First-principles data

a free-standing (112) film of 8 cation layers cut from tetragonal (P42/nmc) Hf0.5Zr0.5O2, indexed on a 3.6 × 3.6 × 5.2 Å cell, Hf and Zr in alternate planes, with 3 HCl taken up on each face per 37 Å² cell
functional: r2SCAN+rVV10
remark: not checked against measurements; it may have no barrier to the lower form; sensitive to the arrangement of H; only metastable
effective coordination number in cation layer 7 (counted from the face with the higher vacuum level): 6.3
effective coordination number in cation layer 8 (counted from the face with the higher vacuum level): 6.4

a free-standing (011) film of 10 cation layers cut from polar orthorhombic (Pca21) ZrO2, polar axis c, bare
functional: r2SCAN+rVV10
remark: not checked against measurements; it may have no barrier to the lower form; only metastable
effective coordination number in cation layer 7 (counted from the polarization's positive face): 6.3
effective coordination number in cation layer 8 (counted from the polarization's positive face): 6.6
effective coordination number in cation layer 9 (counted from the polarization's positive face): 6.1
effective coordination number in cation layer 10 (counted from the polarization's positive face): 5.3